First-principles data

DFT (r2SCAN) predicts that interstitial F in a-InGaZnO₄ cooled at a rate of 3 K ps⁻¹ (Q = -1, fluoride ion, CN = 2, r(Zn–F) = 2.06/2.08 Å) (remark: a learned potential made the glass) has a highest local vibrational mode frequency of the defect (harmonic, frozen host) of 311 cm^-1 and a Bader charge on that F atom of -0.81 e.